{"compound": "Ni2Ga", "space_group": "C2/m", "method": "DFT (r2SCAN)", "ω_p [eV]": 4.83, "Fermi velocity v_F (rms) [×10⁵ m/s]": 4.84, "ρλ [×10⁻¹⁶ Ω m²]": 10.7, "smallest intraband plasma frequency [eV]": 3.28, "maximum Drude plasma frequency [eV]": 6.20, "figure of merit ρλ along the optimal transport axis [×10⁻¹⁶ Ω m²]": 6.80}
{"compound": "Sr2Pd4Sb3", "space_group": "Cmce", "method": "DFT (r2SCAN)", "ω_p [eV]": 3.14, "Fermi velocity v_F (rms) [×10⁵ m/s]": 4.82, "ρλ [×10⁻¹⁶ Ω m²]": 26.9, "smallest intraband plasma frequency [eV]": 3.07, "maximum Drude plasma frequency [eV]": 3.27, "figure of merit ρλ along the optimal transport axis [×10⁻¹⁶ Ω m²]": 25.2}
{"compound": "Ba5Pt5Zn2", "space_group": "C2/m", "method": "DFT (r2SCAN)", "ω_p [eV]": 2.09, "Fermi velocity v_F (rms) [×10⁵ m/s]": 4.39, "ρλ [×10⁻¹⁶ Ω m²]": 51.2, "smallest intraband plasma frequency [eV]": 1.62, "maximum Drude plasma frequency [eV]": 2.55, "figure of merit ρλ along the optimal transport axis [×10⁻¹⁶ Ω m²]": 34.0}
{"compound": "YPt5Ge", "space_group": "P4/mmm", "method": "DFT (r2SCAN)", "ω_p [eV]": 4.39, "Fermi velocity v_F (rms) [×10⁵ m/s]": 7.51, "ρλ [×10⁻¹⁶ Ω m²]": 20.2, "smallest intraband plasma frequency [eV]": 3.54, "maximum Drude plasma frequency [eV]": 4.75, "figure of merit ρλ along the optimal transport axis [×10⁻¹⁶ Ω m²]": 16.9}
{"compound": "La6GaGe2", "space_group": "Immm", "method": "DFT (r2SCAN)", "ω_p [eV]": 1.52, "Fermi velocity v_F (rms) [×10⁵ m/s]": 2.15, "ρλ [×10⁻¹⁶ Ω m²]": 49.7, "smallest intraband plasma frequency [eV]": 1.11, "maximum Drude plasma frequency [eV]": 1.90, "figure of merit ρλ along the optimal transport axis [×10⁻¹⁶ Ω m²]": 35.4}
{"compound": "ZrTi2Ni4As4", "space_group": "Pm", "method": "DFT (r2SCAN)", "ω_p [eV]": 1.05, "Fermi velocity v_F (rms) [×10⁵ m/s]": 1.90, "ρλ [×10⁻¹⁶ Ω m²]": 89.5, "smallest intraband plasma frequency [eV]": 0.83, "maximum Drude plasma frequency [eV]": 1.21, "figure of merit ρλ along the optimal transport axis [×10⁻¹⁶ Ω m²]": 64.1}
{"compound": "Sr2Pt3ZnAs4", "space_group": "P-4m2", "method": "DFT (r2SCAN)", "ω_p [eV]": 3.95, "Fermi velocity v_F (rms) [×10⁵ m/s]": 7.19, "ρλ [×10⁻¹⁶ Ω m²]": 23.8, "smallest intraband plasma frequency [eV]": 2.26, "maximum Drude plasma frequency [eV]": 4.57, "figure of merit ρλ along the optimal transport axis [×10⁻¹⁶ Ω m²]": 18.2}
{"compound": "V2PdPt", "space_group": "Cmmm", "method": "DFT (r2SCAN)", "ω_p [eV]": 4.13, "Fermi velocity v_F (rms) [×10⁵ m/s]": 3.17, "ρλ [×10⁻¹⁶ Ω m²]": 10.1, "smallest intraband plasma frequency [eV]": 3.44, "maximum Drude plasma frequency [eV]": 4.96, "figure of merit ρλ along the optimal transport axis [×10⁻¹⁶ Ω m²]": 7.81}
{"compound": "Pd7GaTe2", "space_group": "I4/mmm", "method": "DFT (r2SCAN)", "ω_p [eV]": 3.18, "Fermi velocity v_F (rms) [×10⁵ m/s]": 3.84, "ρλ [×10⁻¹⁶ Ω m²]": 22.8, "smallest intraband plasma frequency [eV]": 2.89, "maximum Drude plasma frequency [eV]": 3.32, "figure of merit ρλ along the optimal transport axis [×10⁻¹⁶ Ω m²]": 19.1}
{"compound": "SrRuGa6", "space_group": "P4/mmm", "method": "DFT (r2SCAN)", "ω_p [eV]": 4.83, "Fermi velocity v_F (rms) [×10⁵ m/s]": 6.35, "ρλ [×10⁻¹⁶ Ω m²]": 14.1, "smallest intraband plasma frequency [eV]": 4.19, "maximum Drude plasma frequency [eV]": 5.12, "figure of merit ρλ along the optimal transport axis [×10⁻¹⁶ Ω m²]": 12.7}
{"compound": "PdV2Se6", "space_group": "C2/m", "method": "r2SCAN+rVV10", "ω_p [eV]": 1.88, "Fermi velocity v_F (rms) [×10⁵ m/s]": 3.28, "ρλ [×10⁻¹⁶ Ω m²]": 49.8, "smallest intraband plasma frequency [eV]": 0.56, "maximum Drude plasma frequency [eV]": 2.89, "figure of merit ρλ along the optimal transport axis [×10⁻¹⁶ Ω m²]": 23.5}
{"compound": "TiSi", "space_group": "Cmcm", "method": "DFT (r2SCAN)", "ω_p [eV]": 3.07, "Fermi velocity v_F (rms) [×10⁵ m/s]": 4.24, "ρλ [×10⁻¹⁶ Ω m²]": 23.2, "smallest intraband plasma frequency [eV]": 2.94, "maximum Drude plasma frequency [eV]": 3.25, "figure of merit ρλ along the optimal transport axis [×10⁻¹⁶ Ω m²]": 21.6}
{"compound": "Nb4Ni2N", "space_group": "Fd-3m", "method": "DFT (r2SCAN)", "ω_p [eV]": 2.02, "Fermi velocity v_F (rms) [×10⁵ m/s]": 1.97, "ρλ [×10⁻¹⁶ Ω m²]": 25.8}
{"compound": "Li2CeSnS4", "space_group": "P2/m", "method": "DFT (r2SCAN)", "ω_p [eV]": 2.11, "Fermi velocity v_F (rms) [×10⁵ m/s]": 1.96, "ρλ [×10⁻¹⁶ Ω m²]": 33.9, "smallest intraband plasma frequency [eV]": 1.67, "maximum Drude plasma frequency [eV]": 2.53, "figure of merit ρλ along the optimal transport axis [×10⁻¹⁶ Ω m²]": 25.5}
{"compound": "HgPu2F7", "space_group": "P-1", "method": "r2SCAN+U", "ω_p [eV]": 0.40, "Fermi velocity v_F (rms) [×10⁵ m/s]": 0.39, "ρλ [×10⁻¹⁶ Ω m²]": 127, "smallest intraband plasma frequency [eV]": 0.14, "maximum Drude plasma frequency [eV]": 0.59, "figure of merit ρλ along the optimal transport axis [×10⁻¹⁶ Ω m²]": 59.7}
{"compound": "Y6Ge2AsTe3", "space_group": "C2/m", "method": "r2SCAN+rVV10", "ω_p [eV]": 3.00, "Fermi velocity v_F (rms) [×10⁵ m/s]": 6.83, "ρλ [×10⁻¹⁶ Ω m²]": 38.0, "smallest intraband plasma frequency [eV]": 2.67, "maximum Drude plasma frequency [eV]": 3.21, "figure of merit ρλ along the optimal transport axis [×10⁻¹⁶ Ω m²]": 33.4}
{"compound": "SrLa3Pt8", "space_group": "R3m", "method": "DFT (r2SCAN)", "ω_p [eV]": 3.43, "Fermi velocity v_F (rms) [×10⁵ m/s]": 4.15, "ρλ [×10⁻¹⁶ Ω m²]": 18.1, "smallest intraband plasma frequency [eV]": 3.38, "maximum Drude plasma frequency [eV]": 3.52, "figure of merit ρλ along the optimal transport axis [×10⁻¹⁶ Ω m²]": 17.2}
{"compound": "La3Y3Au4", "space_group": "Amm2", "method": "DFT (r2SCAN)", "ω_p [eV]": 2.02, "Fermi velocity v_F (rms) [×10⁵ m/s]": 2.18, "ρλ [×10⁻¹⁶ Ω m²]": 28.3, "smallest intraband plasma frequency [eV]": 1.65, "maximum Drude plasma frequency [eV]": 2.37, "figure of merit ρλ along the optimal transport axis [×10⁻¹⁶ Ω m²]": 20.3}
{"compound": "La4RhTe2Se", "space_group": "P2/m", "method": "r2SCAN+rVV10", "ω_p [eV]": 2.23, "Fermi velocity v_F (rms) [×10⁵ m/s]": 2.90, "ρλ [×10⁻¹⁶ Ω m²]": 30.4, "smallest intraband plasma frequency [eV]": 1.63, "maximum Drude plasma frequency [eV]": 2.69, "figure of merit ρλ along the optimal transport axis [×10⁻¹⁶ Ω m²]": 21.3}
{"compound": "BaSrCu2", "space_group": "P63mc", "method": "r2SCAN+rVV10", "ω_p [eV]": 2.93, "Fermi velocity v_F (rms) [×10⁵ m/s]": 4.79, "ρλ [×10⁻¹⁶ Ω m²]": 30.8, "smallest intraband plasma frequency [eV]": 2.85, "maximum Drude plasma frequency [eV]": 3.07, "figure of merit ρλ along the optimal transport axis [×10⁻¹⁶ Ω m²]": 29.9}
{"compound": "La6Mg5Bi", "space_group": "Cmmm", "method": "DFT (r2SCAN)", "ω_p [eV]": 1.99, "Fermi velocity v_F (rms) [×10⁵ m/s]": 2.52, "ρλ [×10⁻¹⁶ Ω m²]": 32.6, "smallest intraband plasma frequency [eV]": 1.86, "maximum Drude plasma frequency [eV]": 2.12, "figure of merit ρλ along the optimal transport axis [×10⁻¹⁶ Ω m²]": 28.4}
{"compound": "ScMgGa2", "space_group": "P4/mmm", "method": "DFT (r2SCAN)", "ω_p [eV]": 5.51, "Fermi velocity v_F (rms) [×10⁵ m/s]": 8.72, "ρλ [×10⁻¹⁶ Ω m²]": 14.7, "smallest intraband plasma frequency [eV]": 5.46, "maximum Drude plasma frequency [eV]": 5.61, "figure of merit ρλ along the optimal transport axis [×10⁻¹⁶ Ω m²]": 13.6}
{"compound": "MnRu2", "space_group": "C2/m", "method": "DFT (r2SCAN)", "ω_p [eV]": 3.46, "Fermi velocity v_F (rms) [×10⁵ m/s]": 2.91, "ρλ [×10⁻¹⁶ Ω m²]": 13.3, "smallest intraband plasma frequency [eV]": 2.64, "maximum Drude plasma frequency [eV]": 4.21, "figure of merit ρλ along the optimal transport axis [×10⁻¹⁶ Ω m²]": 9.54}
{"compound": "LaFePdSb2", "space_group": "P21/m", "method": "DFT (r2SCAN)", "ω_p [eV]": 2.58, "Fermi velocity v_F (rms) [×10⁵ m/s]": 3.75, "ρλ [×10⁻¹⁶ Ω m²]": 29.2, "smallest intraband plasma frequency [eV]": 1.96, "maximum Drude plasma frequency [eV]": 2.94, "figure of merit ρλ along the optimal transport axis [×10⁻¹⁶ Ω m²]": 22.4}
{"compound": "Zn3Ga3Al", "space_group": "P63/m", "method": "DFT (r2SCAN)", "ω_p [eV]": 9.50, "Fermi velocity v_F (rms) [×10⁵ m/s]": 12.7, "ρλ [×10⁻¹⁶ Ω m²]": 7.25, "smallest intraband plasma frequency [eV]": 9.39, "maximum Drude plasma frequency [eV]": 9.72, "figure of merit ρλ along the optimal transport axis [×10⁻¹⁶ Ω m²]": 6.98}
{"compound": "Fe3Pd", "space_group": "P4/mmm", "method": "DFT (r2SCAN)", "ω_p [eV]": 5.88, "Fermi velocity v_F (rms) [×10⁵ m/s]": 4.76, "ρλ [×10⁻¹⁶ Ω m²]": 9.48, "smallest intraband plasma frequency [eV]": 5.78, "maximum Drude plasma frequency [eV]": 6.08, "figure of merit ρλ along the optimal transport axis [×10⁻¹⁶ Ω m²]": 8.97}
{"compound": "Y6Ir5Au", "space_group": "Cmmm", "method": "DFT (r2SCAN)", "ω_p [eV]": 4.64, "Fermi velocity v_F (rms) [×10⁵ m/s]": 6.17, "ρλ [×10⁻¹⁶ Ω m²]": 15.9, "smallest intraband plasma frequency [eV]": 4.55, "maximum Drude plasma frequency [eV]": 4.73, "figure of merit ρλ along the optimal transport axis [×10⁻¹⁶ Ω m²]": 15.5}
{"compound": "Zr2Nb2Au", "space_group": "I4/mmm", "method": "DFT (r2SCAN)", "ω_p [eV]": 4.34, "Fermi velocity v_F (rms) [×10⁵ m/s]": 4.08, "ρλ [×10⁻¹⁶ Ω m²]": 11.2, "smallest intraband plasma frequency [eV]": 3.50, "maximum Drude plasma frequency [eV]": 4.70, "figure of merit ρλ along the optimal transport axis [×10⁻¹⁶ Ω m²]": 9.41}
{"compound": "Ca2IrAgN", "space_group": "P4/mmm", "method": "DFT (r2SCAN)", "ω_p [eV]": 4.78, "Fermi velocity v_F (rms) [×10⁵ m/s]": 6.90, "ρλ [×10⁻¹⁶ Ω m²]": 15.6, "smallest intraband plasma frequency [eV]": 2.98, "maximum Drude plasma frequency [eV]": 7.14, "figure of merit ρλ along the optimal transport axis [×10⁻¹⁶ Ω m²]": 7.36}
{"compound": "Fe5Se4", "space_group": "I4/m", "method": "DFT (r2SCAN)", "ω_p [eV]": 1.26, "Fermi velocity v_F (rms) [×10⁵ m/s]": 1.79, "ρλ [×10⁻¹⁶ Ω m²]": 63.0, "smallest intraband plasma frequency [eV]": 1.22, "maximum Drude plasma frequency [eV]": 1.34, "figure of merit ρλ along the optimal transport axis [×10⁻¹⁶ Ω m²]": 58.3}
{"compound": "Rh3PtZn4", "space_group": "R-3m", "method": "DFT (r2SCAN)", "ω_p [eV]": 6.15, "Fermi velocity v_F (rms) [×10⁵ m/s]": 7.18, "ρλ [×10⁻¹⁶ Ω m²]": 10.1, "smallest intraband plasma frequency [eV]": 5.93, "maximum Drude plasma frequency [eV]": 6.26, "figure of merit ρλ along the optimal transport axis [×10⁻¹⁶ Ω m²]": 9.85}
{"compound": "SrAu2Ge2", "space_group": "I4/mmm", "method": "DFT (r2SCAN)", "ω_p [eV]": 5.76, "Fermi velocity v_F (rms) [×10⁵ m/s]": 9.48, "ρλ [×10⁻¹⁶ Ω m²]": 14.3, "smallest intraband plasma frequency [eV]": 5.16, "maximum Drude plasma frequency [eV]": 6.80, "figure of merit ρλ along the optimal transport axis [×10⁻¹⁶ Ω m²]": 11.2}